First-principles data

Within r2SCAN+rVV10, YbCs₂Cl₄ (I4/mmm, #139) is found to have a heat of formation of -2.5 eV per atom.
Within r2SCAN, CuLa₁₆O₁₆Se₃S₈ (Cm, #8) is found to have a compression modulus of 76 GPa.
CdPd₃La₂ (Pmc2₁, #26) was studied in r2SCAN, where its compression modulus equals 84 GPa.
The (0001) surface of Bi₃Te₄ (R-3m, #166) was studied in LDA, where its E_surf equals 0.2 J/m2.